Calculated properties

Task: estimate the r²SCAN on HSE06 geometries result for Y on the Si site in beta-Si3N4 (charge +1, spin 1, about Cs symmetry, nucleus: N with 3 Si at 1.74 to 1.78 Å, 2.78 Å from the atom with the most spin, mean of 2 alike).
Answer: C_Q(¹⁴N) -1.26 MHz and net spin within the atom's Voronoi cell 0.118 electrons

Q: What does PBEsol (partly with r²SCAN force constants) + T-matrix and Boltzmann transport give for Y on Ge's site in diamond-cubic Ge (Fd-3m) (charge -1, Y relaxed off the site, no free-carrier scattering) (remark: the same calculation in r2SCAN missed its lab check on dopants that give free carriers; from a small supercell, whose images affect the defect strongly; the host's gap nearly or wholly closes in this functional; rough, as an atom is too loosely held to be harmonic; rough, as it relaxed to another structure than r2SCAN's; that move may be an artifact of one k-point; rough, as its distortion may be an artifact of one k-point)?
A: The lattice thermal conductivity at room temperature for a defect concentration of 1 × 10¹⁷ cm⁻³ is 49.4 W m-1 K-1, the κ_lat(300 K) at a defect concentration of 1×10¹⁸ cm⁻³ is 46.3 W m-1 K-1, the lattice thermal conductivity at room temperature for a defect concentration of 1 × 10¹⁹ cm⁻³ is 34.6 W m-1 K-1 and the lattice thermal conductivity (LTC) with 1 × 10^20 defects/cm^3 at room temperature is 16.0 W m-1 K-1.

Q: What does BEEF-vdW on rescaled rev-vdW-DF2 geometries give for Ag_Pt in the outermost atomic layer of Pt(111) (remark: the same calculation in rev-vdW-DF2 missed its lab check on pure metals)?
A: The Ag-for-Pt substitution energy vs. solid silver and platinum is -0.28 eV and the segregation energy relative to the equivalent site 4.6 Å below the surface (negative if this site is favored) is -0.40 eV.

Q: What does r²SCAN+rVV10 give for polar orthorhombic (Pca21) ZrO2 with Ca on 3.12% of the cation sites and compensating vacancies on 1.56% of the O sites (biaxially strained (-2%) (001) film, one Zr31CaO63 special quasi-random supercell, monodomain state, direction 1 the long axis and direction 3 the polar axis, with P measured from fluorite) (remark: not checked against measurements; functionals disagree widely)?
A: The piezoelectric stress coefficient e33 is -0.88 C/m².

Q: What does r²SCAN with half a core hole give for a hydroxyl's O at interstitial H (charge +1) in amorphous indium gallium zinc oxide with an atomic ratio of In:Ga:Zn = 1:3:2 (remark: such values missed their lab check; a learned potential made the glass)?
A: The ⟨ΔE_centroid⟩ (O K-edge XAS, same atom with defect minus without, mean over 16 sites) is 1.31 eV, the shift of the intensity-weighted mean energy of the oxygen K-edge absorption from the same atom's defect-free value, minimum over 16 sites is 0.98 eV, the first-moment (centroid) shift ΔE of the O K-edge absorption versus the same atom in the defect-free host, highest of 16 sites is 1.73 eV and the 1σ width of the distribution of O K-edge absorption centroid shifts over 16 sites is 0.22 eV.

Q: What does transition-state theory on optB88-vdW//r²SCAN+rVV10 give for bis(ethylcyclopentadienyl)ruthenium adsorbed on a full inhibitor layer of trimethoxy(propyl)silane (bound by Si(nPr)(OMe)3 → SiC5H13O2* + CH2O* + ½ H2; 2.0 per nm²), less one molecule per cell, on clean tungsten (110) surface (supercell area 1.48 nm², p_gas = 10 Pa) (remark: not checked against measurements; the reference layer relaxed to a lower form; with estimated vibrations)?
A: The log₁₀ of the equilibrium fractional surface coverage of the undissociated molecule at 250 °C, reactions excluded is 0.0.

Q: What does ωB97M-V//ωB97X-D3(BJ) give for the gas-phase dissociation GeMeBr2⁺ → GeMeBr⁺ + Br (remark: not checked against measurements)?
A: The E_diss at 0 K is 3.12 eV.

Task: estimate the PBEsol result for the 180° domain wall on (21-30) in wurtzite BeO (an IDB* with a kink every 2½ cells, whose step moves those kinks, at -4% biaxial strain across the polar axis) (remark: not checked against measurements).
Answer: DW energy 302.7 mJ/m², activation energy per unit area for moving the entire domain wall one step 247.3 mJ/m² and ΔP across the domain wall 275.1 μC/cm2

Q: What does HSE06 on r²SCAN geometries give for the Si vacancy at the perfect screw dislocation in Si (Fd-3m) (Burgers vector 1/2⟨110⟩, line along ⟨110⟩, core structure: glide set, reconstructed with a double period, one defect per 15.4 Å of line) (remark: the same calculation in r2SCAN missed its lab check; the clean core has a lower form)?
A: The defect–dislocation interaction energy, attraction counted as positive, Fermi energy 0.22 eV above the valence band edge is 2.60 eV and the defect–dislocation interaction energy, attraction counted as positive, Fermi energy 0.95 eV above the valence band edge is 2.43 eV.

Q: What does r2SCAN give for layered hexagonal phase of Zn0.67Mg0.33O with a beryllium cation fraction of 8.33%, constrained to stay flat (cell and ions relaxed to zero stress, single Zn28Mg16Be4O48 SQS cell) (remark: not checked against measurements)?
A: The total energy difference with respect to the wurtzite phase is 82.2 meV per formula unit.

Task: estimate the r2SCAN result for Mn on the Mg site in B1 MgO (charge-state-specific ground-state geometry) (remark: not checked against measurements).
Answer: relaxation volume for q = +1, E_F at the VBM 0.8 Å3 and defect relaxation volume in charge state +1 at E_F = E_CBM 10.6 Å3

Q: What does transition-state theory on r²SCAN+rVV10 give for the reaction Ru(EtCp)2 → C14H17Ru* + H* (by C-H scission, on the surface's metal atoms; Ru(EtCp)2 = bis(ethylcyclopentadienyl)ruthenium) at a full inhibitor layer of hexafluoroacetylacetone (enol) (bound by Hhfac → C5HO2F6* + ½ H2; 2.8 per nm²) on TiN(100) (clean surface) (supercell area 1.78 nm², p_gas = 10 Pa) (remark: not checked against measurements; from a constrained structure, not a true saddle; its electronic state is in doubt; the final products' energy is unknown; with estimated vibrations)?
A: The log10 of the net rate per site in s⁻¹ at 150 °C, for this reaction in the absence of competing ones is -28.6, the log10 of the net rate per site in s⁻¹ at 250 °C, for this reaction in the absence of competing ones is -23.3 and the log10 of the net rate per site in s⁻¹ at 350 °C, for this reaction in the absence of competing ones is -19.7.